Simulation summary

Formula & Case & Theory & Remark & Bond length averaged over the stretching bonds [angstrom] \\
\hline
a-SiO$_2$ (4.1 OH/nm²) & band of the Si-O stretch of O bonded to Hf and Si (the higher in wavenumber of 2 such; one mode per cell) at the reacting site after the step O-H* + O-Hf(NEtMe)3* → (O)2Hf(NEtMe)2* + HNEtMe (earlier: Hf(NEtMe)4 binds at O-H and loses NEtMe as HNEtMe), 1.5 nm² cell & rev-vdW-DF2 & one small patch, and a learned potential made the glass; the product may have lower forms & 1.621 \\